First-principles data

an O vacancy with added N near the interface of monoclinic HfO2(001) on amorphous SiO2, 5.9 Å into the monoclinic HfO2 from interface 1 by TASK (remark: one site in one model; one charge is only metastable; the same calculation in HSE06 missed its lab check) → transition level above valence band of monoclinic HfO2 (+4/+3) -0.02 eV